Hg3Zn2S5 (Cm) by DFT-HSE06 => formation energy -0.49 eV/atom
Ga5N3As2 (C2) by DFT-HSE06 => calculated band gap 1.50 eV
SnClF₃ (Cmcm), at 3 GPa by PBEsol+D3(BJ) => mean electron effective mass 0.47 m_e
In₂Al₃N₄P (I4̄m2), on the lattice of Ga2Al3N4P by TM => density of states within about 0.2 eV of the Fermi level 0.048 states/eV per atom
CaMn₂O₅ (Pmmn), on the lattice of CaV2O5 by DFT-r2SCAN => largest spin moment on one atom 2.714 μB
HfNbSe₂Te₂ (P3m1) by rVV10 => density of states within about 0.2 eV of the Fermi level 0.582 states/eV per atom
SrTaO₃ (I4/mcm), +0.5% uniaxial strain along [110] by SevenNet-l3i5 (machine-learned potential) => energy relative to the unstrained cell 0.278 meV/atom, uniaxial stress, positive in tension 1.339 GPa
Hf₃Mn₃Ru₄Ir₂ (P4/mmm) by SevenNet-l3i5 (machine-learned potential) => elastic constant C44 52.53 GPa, Poisson's ratio (Hill average) 0.373, longitudinal speed of sound in a polycrystal 4.420 km/s, transverse speed of sound in a polycrystal 1.991 km/s, elastic Debye temperature 266.2 K
TiSiC₂ (P6₃mc) by GW (G0W0 from PBE) => calculated smallest direct gap 1.694 eV
VWS₃Se (P3m1), at 8 GPa by rVV10 => volume 16.9 Å³/atom
MgZnIn₄O₈ (Amm2) by DFT-r2SCAN => density 6.854 g/cm³, mean distance to the nearest neighbour 2.134 Å, lattice constant a 10.33 Å, lattice constant b 3.078 Å, lattice constant c 10.32 Å, mean distance from the In site to its 6 nearest neighbours 2.187 Å
Sc3Tl (Pm-3m) by DFT-r2SCAN => lowest optical phonon at the zone centre (negative if imaginary) 116.7 cm⁻¹
AuF₂ (Cmce) by r²SCAN+D3(BJ) (remark: doubtful: a missing or small moment may come from starting with too little spin, or none) => density of states within about 0.2 eV of the Fermi level 0.450 states/eV per atom
UTi₂ (Fd3̄m) by DFT-PBEsol => bulk modulus 111 GPa
V₂WSiGe₅ (P1), -1.2% uniaxial strain along [010] by DFT-PBEsol => calculated band gap 0.00 eV
CsKNaYCl₆ (F4̄3m) by DFT (LDA) => lowest optical phonon at the zone centre (negative if imaginary) -58.38 cm⁻¹
MgHgCd₂Te₄ (R3m) by MACE-MPA-0+D3(BJ) (machine-learned potential) => elastic constant C44 9.68 GPa, Poisson's ratio (Hill average) 0.364, longitudinal speed of sound in a polycrystal 3.061 km/s, transverse speed of sound in a polycrystal 1.415 km/s, elastic Debye temperature 145.6 K
UReB3 (P63/mmc), +3.6% biaxial strain in the (0001) plane by DFT-PBEsol => lowest optical phonon at the zone centre (negative if imaginary) 122.4 cm⁻¹
IrCu₂Al₄ (Cmmm) by DFT-PBEsol (remark: without LO-TO splitting) => highest zone-center phonon frequency 390 cm-1
Cs₂AlGaC₄O₁₂ (P1̄) by GW (G0W0 from HSE06) => calculated smallest direct gap 7.515 eV
Pt₇Ni (I4/mmm) by SevenNet-l3i5 (machine-learned potential) (remark: not the ground state) => elastic Debye temperature 251.1 K
CrAs2 (Pnn2), at 10 GPa by DFT-HSE06 => net magnetic moment 0.00 μB/atom
GaAl₅P₄As₂ (Cm), +2% biaxial strain in the (001) plane by DFT-r2SCAN => mean electron effective mass 0.27 m_e
Zr₅S₄ (I4/m), +0.75% biaxial strain in the (001) plane by r²SCAN-L => density of states within about 0.2 eV of the Fermi level 0.748 states/eV per atom